DFT results

Formula; System; Theory; Remark; Result
aqueous equilibrium [Ce(H2O)9]⁴⁺ + C2H4NO2⁻ ⇌ [Ce(C2H5NO2)(OH)(H2O)5]³⁺ + 3 H2O; ligand, in any protonation state: glycinate; ωB97M-V/SMD//B3LYP-D4 with 12 explicit outer waters; "this method missed its lab check; the method's mean absolute error on like measurements is 1.8 log units"; "log10 of the complex formation constant at 25 °C 11.7; standard reaction Gibbs energy at 25 °C -66.6 kJ/mol"
the aqueous equilibrium [Au(H2O)4]³⁺ + C6H5N3 ⇌ [Au(C6H5N3)(H2O)3]³⁺ + H2O; ligand, in any protonation state: benzotriazole; PBE0-D3(BJ)/SMD//B3LYP-D4 with 12 explicit outer waters; "the same calculation in ωB97M-V/SMD missed its lab check; the method's mean absolute error on like measurements is 2.2 log units"; log10 of the complex formation constant at 25 °C 7.1